Calculated properties

We ran HSE06 on MgSc$_{2}$C (space group R$\bar{3}$m) and found that its E$_{form}$ is -0.47 eV/atom.
We ran HSE06 on GaAl$_{3}$P$_{2}$Sb$_{2}$ (space group P$\bar{4}$m2) (+2% uniaxial strain along [001]) and found that its calculated direct band gap is 1.475 eV.